Calculated properties

## CsH2AsO4 (P21/m)
r²SCAN results
maximum zone-centre vibrational frequency of the computational cell: 3035 cm^-1

## TlF3 (No. 167)
PBE results
maximum zone-centre vibrational frequency of the computational cell: 488.9 cm^-1

## ordered Sn0.25Si0.75C (No. 215)
PBEsol+D3(BJ) results
maximum zone-centre vibrational frequency of the computational cell: 796.5 cm^-1
mixing energy relative to SnC and SiC in the F-43m structure: 84.45 meV atom⁻¹

## ordered Zn0.25Cd0.75O (No. 221)
SevenNet-l3i5 (machine-learned potential) results
maximum zone-centre vibrational frequency of the computational cell: 404.8 cm^-1

## ordered Mg0.25Zn0.75O (No. 221)
PBEsol results
maximum zone-centre vibrational frequency of the computational cell: 474.6 cm^-1
mixing energy relative to MgO and ZnO in the Fm-3m structure: -6.228 meV atom⁻¹

## ordered MgHf0.5Ti0.5O3 (No. 160)
PBE results
maximum zone-centre vibrational frequency of the computational cell: 846.8 cm^-1
mh* (harmonic average over directions): 1.660 m0

## ordered InSb0.25As0.75 (No. 215)
PBE results
maximum zone-centre vibrational frequency of the computational cell: 190.4 cm^-1
mixing energy relative to InSb and InAs in the F-43m structure: 16.97 meV atom⁻¹

## Co4NiPt3B4 (No. 38)
PET-OMat-S (machine-learned potential) results
maximum zone-centre vibrational frequency of the computational cell: 575.1 cm^-1